Computed values

DFT-LDA gives Mg6S2SeTe3 (P1) (remark: doubtful) a directionally averaged hole effective mass (harmonic mean) of 0.666 m_e.
DFT (PBEsol) predicts that B2BaHfO6 (R-3) (remark: doubtful) has a directionally averaged hole effective mass (harmonic mean) of 4.737 m_e.
DFT (r2SCAN) predicts that CdMg2O8Ti2Zn (Imm2) has a directionally averaged hole effective mass (harmonic mean) of 0.962 m_e.
DFT-LDA gives LiScI4 (P2/m) (remark: doubtful) a directionally averaged hole effective mass (harmonic mean) of 0.610 m_e.
rVV10 predicts that HfPt2S2Se4 (Cm) (remark: doubtful) has a directionally averaged hole effective mass (harmonic mean) of 0.590 m_e.
DFT-LDA gives AgHSZn (R-3m) a directionally averaged hole effective mass (harmonic mean) of 0.507 m_e.
HSE06+D3(BJ) predicts that BiSbSTeSe (Cm) has a directionally averaged hole effective mass (harmonic mean) of 0.095 m_e and a mixing energy relative to BiSbSTe2 and BiSbSSe2 in the C2/m structure of 5.872 meV/atom.
r2SCAN+D3(BJ)-ATM predicts that AlNaP2S3Se3 (P1) (remark: doubtful) has a directionally averaged hole effective mass (harmonic mean) of 1.179 m_e.